Simulation summary

## BSe in R3̄m, rhombohedral
HSE results
remark: doubtful: it includes the strain energy of another functional's geometry
formation energy: -0.22 eV per atom

## Cd₄ZnHgSe₆ in Cm, monoclinic
SG4 results
remark: doubtful: it includes the strain energy of another functional's geometry
formation energy: -0.47 eV per atom

## ordered BaCaSi₀.₅Ge₀.₅Se₄ in Pm, monoclinic
DFT-LDA results
remark: doubtful: it includes the strain energy of another functional's geometry
formation energy: -1.33 eV per atom

## SrMgZnN₂ in I4mm, tetragonal
HSE results
formation energy: -0.28 eV per atom